Simulation summary

| crystal | symmetry | system | theory | result |
|---|---|---|---|---|
| ScTi2Co3 | P4/mmm | - | r²SCAN | shear elastic modulus 86 GPa; elastic modulus 214 GPa |
| monoclinic bismuth scandate | - | interstitial magnesium atom | r2SCAN, against HSE06's band edges | donor CTL below the CB minimum 0.93 eV; ionization energy of the deepest defect level, measured from the nearer band edge 0.93 eV |
| Sc2(CN2)3 | R-3c | - | r²SCAN | ion-clamped dielectric constant (r²SCAN) 4.32 |
| Magnéli phase Ti7O13 | - | - | r²SCAN | shear elastic modulus 97 GPa; elastic modulus 250 GPa |
| RbBa2Sb5 | Cmc21 | - | r2SCAN+rVV10 | bulk modulus K 27 GPa |
| Pd5GaAl2 | Cmmm | (110) slab | r²SCAN | surface formation energy 1.6 J/m² |
| Sr12Co6Si11O39(CO3) | P1 | - | r2SCAN+U | volume 14 A^3/atom |
| Ta2Ni5 | Ibam | (112) slab, no spin | r²SCAN | surface formation energy 2.5 J/m² |
| Al5As3S3 | Cm | - | r2SCAN+rVV10 | volume 22 A^3/atom |
| Na5BaI7 | Cmcm | - | r2SCAN+rVV10 | volume 35 A^3/atom |
| V2Cr2C3 | C2/m | - | r²SCAN | volume 10 A^3/atom |
| K2BaSnTe4 | I-42m | (100) slab | r2SCAN+rVV10 | E_vac − E_VBM 5.4 eV |